Compound & Symmetry & Case & Functional & Remark & Result \\
\hline
cubic yttrium(III) oxide & - & F–Hf defect pair (F_O–Hf_Y), charge -2, spin 1, on the Y site with 6 O at a mean 2.28 Å, about C1 symmetry, nucleus: Y with 6 O at 2.28 to 2.35 Å, 3.75 Å from the atom with the most spin & PBEsol on HSE06 geometries & hardly checked against measurements for such a metal; the orbital term is left out, and may be large; the isotropic part lacks core polarization & isotropic part of the ⁸⁹Y hyperfine tensor -22.1 MHz; A_dip(⁸⁹Y) (A∥ = A_iso + 2A_dip) -1.02 MHz \\
Re adatom on Co(0001) & - & - & RPBE & the same calculation in r2SCAN+rVV10 missed its lab check on barriers & hopping diffusion barrier E_hop along the lowest-barrier direction 0.275 eV \\
MgAl₂O₄ in the amorphous state & - & one He atom, at one cell's bottleneck, in a ring of 3 Al, 1 Mg and 4 O atoms, centred 1.67 Å from the nearest atom of the undisturbed glass, closest contact He to Al 2.06 Å & r2SCAN+rVV10 & not checked against measurements; a learned potential made the glass & permeation barrier (highest point on the lowest-barrier path through the glass, relative to the free gas) 1.42 eV; diffusion activation energy ED (maximum along the most favourable pathway through the glass, measured from the most stable site) 1.24 eV; zero-point contribution to the permeation barrier 0.07 eV \\
atomic N on Ru(0001) pre-covered by 1,1,1,5,5,5-hexafluoropentane-2,4-dionate at 1.3 per nm² & - & 1.59 nm² cell, hfac: hexafluoroacetylacetonate & RPBE//rev-vdW-DF2 & the same calculation in rev-vdW-DF2 missed its lab check on clean surfaces; the clean surface's cell may differ in width & ΔE_ads relative to the clean surface (positive = weaker adsorption) -0.05 eV \\
Cl/NH-terminated β-Si₃N₄(0001) (6.0 Cl/nm², 6.0 NH/nm²) & - & etch step (*N)2(*NH)SiCl + H2O(g) → (*N)2SiCl(OH)···*NH2 (H2O adding across the Si-N back bond (to *NH)), 1.50 nm² cell & r2SCAN+rVV10 & other bonds change too; the product isn't quite the equation's & ZPE correction to ΔE_rxn (product relative to separated reactants) 0.12 eV \\
the reaction Rh(CH2CHCH2)(CO)2* → Rh(CH2CHCH2)(CO)* + CO* on Rh(211) precovered with 7.5 CO per nm² & - & 1.07 nm² cell & rev-vdW-DF2 & - & Rh-C bond length in the transition state (breaking bond) 2.35 Å; ν_imag of the transition state (magnitude, slab frozen) 134 cm-1; net Bader charge of the adsorbate at the transition state -0.03 e; zero-point vibrational energy correction to the forward reaction barrier -0.03 eV \\
Al(CH₃CH(CH₂)CH₃)Cl₂* → AlCl₂* + CH₃CH(CH₂)CH₃* on the Al-terminated NiAl(100) surface & - & - & harmonic transition-state theory on optB88-vdW//rev-vdW-DF2 & the same calculation in rev-vdW-DF2 missed its lab check on barriers; the barrier may be far too high, as the top wasn't joined to the reactant; no saddle, as the path falls straight to the products & log10 k_fwd (s⁻¹) at 200 °C 6.7; log10 k_fwd (s⁻¹) at 300 °C 7.7; log10 k_fwd (s⁻¹) at 400 °C 8.5; log10 kb (s⁻¹ per site, unit coverages) at 300 °C 7.9; log10 of the reactive sticking probability at 300 °C 0.0 \\
bare Ir(111) & - & ordered monolayer of the carboxylic acid C7HF5O2 (R-COOH → RCOO* + ½ H2, R = pentafluorophenyl) & optB88-vdW on rev-vdW-DF2 geometries & not checked against measurements; a thicker slab probably binds a little more strongly; a small difference, which magnifies errors & energy change per molecule added on taking the packing density from 2.62 to 3.14 per nm² (negative if energy is released) -2.1 eV; energy change per molecule added on taking the packing density from 3.14 to 3.93 per nm² (negative if energy is released) -2.2 eV \\
gas-phase ion-pair formation e⁻ + YEt2(OH) → YEt2⁺ + OH⁻ + e⁻ & - & - & ωB97M-V//ωB97X-D3(BJ) & not checked against measurements & thermochemical onset at 0 K 8.97 eV \\
wurtzite aluminium nitride & P6₃mc, #186 & Ga–Ti defect pair (Ga_Al–Ti_Al), charge +1, atom: N with 2 Al at 1.91 Å, 1 Ti at 1.92 Å and 1 Ga at 1.99 Å, 1.9 Å from the defect & r2SCAN & - & N Bader charge q (ground state) -1.96 e; Δq_Bader(N) relative to the pristine bulk 0.45 e \\
4H-SiC (0001̄) surface with the remaining sites H-covered & - & reaction SiF4(g) → SiF3* + F* (dissociative adsorption) at two neighbouring top atoms (bare C and bare C), 0.98 nm² cell & r2SCAN+rVV10 & its electronic state is in doubt & ΔE_ZPE of the intrinsic activation barrier (adsorbed state → TS) -0.03 eV; ΔZPE of the transition state relative to the separated reactants -0.02 eV \\
(2×1)-reconstructed Si₀.₅Ge₀.₅(100) with each dimer atom capped by a single Cl & - & C atom (in C4H10Al; bonded to 3 H and C; one of 2 alike) of reacted AlEt3 (split into C4H10AlCl (with Cl from the slab, with no bond to the surface) and C2H5 (on Si)), coverage 0.82 per nm² & PBEsol ΔSCF on r2SCAN+rVV10 geometries & not checked against measurements; one random arrangement of the alloy; other products may be lower & shift in carbon 1s binding energy from that of carbon bonded to 3 H and one C in the gas-phase AlEt3 monomer -1.19 eV \\